Compound & Space group & Case & Theory & Remark & Result \\
\hline
nickel interstitial in amorphous Y$_2$Si$_2$O$_7$ & - & net charge 0, mean of the cells & r2SCAN & a learned potential made the glass & Bader atomic charge of Ni at the migration starting point 0.14 e; net spin moment at the initial site of the migration path 0.0 Bohr magnetons; shortest interatomic distance to Ni in the initial state of migration 1.88 Å; strain energy of the amorphous host at the initial state of the hop 3.55 eV \\
tetragonal Ta$_4$N$_3$ & I4/mmm & Ni$_{\mathrm{i}}$ center, rock-salt (B1) derivative with ordered vacancies & r2SCAN & - & q$_{Bader}$(Ni) -1.40 e; magnetic moment on the Ni atom 0 Bohr magnetons; relaxation volume ΔV$_{rel}$ 10.6 Å^3; minimum Ni-Ta distance 2.25 Å \\